First-principles data

In2SeS (P-3m1), sheet, 2 layers by PBE0 → theoretical Eg^dir 2.683 eV
HfIr3 (Pm-3m), Y-on-Hf substitution (YHf), substituted fraction x = 1/8 by WC → density of electronic states g(E) within roughly 0.4 eV on either side of the Fermi level 0.741 states/eV per atom
HfZrN2 (P-6m2), (11-20) surface, 6.3 Å film by revPBE → density of electronic states g(E) within roughly 0.2 eV on either side of the Fermi level 0.559 states/eV per atom
Mg5ZnO6 (P2/m), neutral missing Mg atom (VMg) (site 2 of 3), periodic cell with 24 atoms by rSCAN → net magnetic moment of the simulation cell (spin only) 2 μ_B, largest local magnetic moment (spin contribution) 0.241 μ_B
MgCdZn2Se3S (Cm) by PET-OMat-S (machine-learned potential) → atomic volume 25.0 Å^3/atom
NiAs-type MoN (P63/mmc), (10-10) surface plane, t_film = 10.0 Å by PET-MAD-S 1.6 (machine-learned potential) → surface energy γ 1.58 J/m2
Hg2STe (R3m) by AM05 → heat of formation -0.20 eV atom⁻¹
ilmenite-type LiAsO3 (R-3), neutral missing Li atom (VLi), periodic cell with 40 atoms by PBEsol → net magnetic moment of the simulation cell (spin only) 0.977 μ_B, largest local magnetic moment (spin contribution) 0.053 μ_B
InGaAs2 (P3m1), neutral Ga-on-As antisite (GaAs) (next to 1 Ga and 3 In), 32-atom cell, μi = μi(pure element) by MACE-MPA-0+D3(BJ) (machine-learned potential) → E_form 1.22 eV
InGaN2 (R3m), (11-20) surface, 10.2 Å film by PBE → surface energy γ 1.22 J/m2
Sn4TeS5Se2, sheet by PBE (remark: doubtful: it includes the strain energy of another functional's geometry) → heat of formation -0.23 eV atom⁻¹
Mg3ZnO4 (C2/m), (010) surface plane, t_film = 6.0 Å by HSE06 → theoretical band gap 3.00 eV
β-InSe, ultrathin sheet, 2-layer-thick film by PBE+D3(BJ) → me* 0.16 m_e
In4NPAs2 (P1), neutral O interstitial defect (O_i), 32-atom cell, μi = μi(pure element) by PBEsol (remark: doubtful: it includes the strain energy of another functional's geometry) → E_form -1.91 eV
ZrBeSi (P63/mmc), (11-20) surface, 3.7 Å film by PBE → work function Φ 4.19 eV
α-cristobalite SiO2 (P41212), (100) surface, 5.0 Å film by HSE06 → theoretical band gap 7.53 eV; vs measured: bulk SiO2 (phase not stated): band gap = 9.0 eV (300 K)
4H-CdI2, ultrathin sheet, 3-layer-thick film by r²SCAN+D3(BJ) → electron affinity 3.87 eV
SiGe (Cm), Bi-on-Ge substitution (BiGe) (site 3 of 6), substituted fraction x = 1/18 by PBEsol → unit-cell parameter a 9.591 Å, length of lattice vector b 3.950 Å, lattice parameter c 15.32 Å, average distance from the impurity site to the 4 nearest atoms 2.697 Å, change in cell volume per atom 2.051 %
TiSi (Cmmm), (010) surface plane, t_film = 8.2 Å by WC → density of electronic states g(E) within roughly 0.2 eV on either side of the Fermi level 0.878 states/eV per atom
Se (P3121), substitutional S (SSe), substituted fraction x = 1/27 by LDA → theoretical widest gap in the density of states around EF 0.466 eV, theoretical occupied-unoccupied gap 0.466 eV; vs measured: undoped Se (hexagonal, P3121): band gap = 1.74 eV (300 K, direct)
hexagonal WSi2 (P6222), neutral missing Si atom (VSi), supercell of 27 atoms, under tungsten-rich conditions by r2SCAN (remark: doubtful: it includes the strain energy of another functional's geometry) → E_form 0.77 eV
Sc2SeTe2, neutral Te vacancy (6-fold site) in a sheet, 35-atom cell by PBE (remark: doubtful) → IP 5.12 eV
Fe2B (I4/mcm), (101) surface plane, t_film = 4.7 Å by LDA → density of electronic states g(E) within roughly 0.2 eV on either side of the Fermi level 0.981 states/eV per atom, spin polarisation in the vicinity of the Fermi level -34.40 %, largest local magnetic moment (spin contribution) 2.233 μ_B
CoPdNi2 (C2/m), (010) surface plane, t_film = 6.5 Å by PBE → density of electronic states g(E) within roughly 0.2 eV on either side of the Fermi level 1.359 states/eV per atom, spin polarisation in the vicinity of the Fermi level -73.81 %, largest local magnetic moment (spin contribution) 2.044 μ_B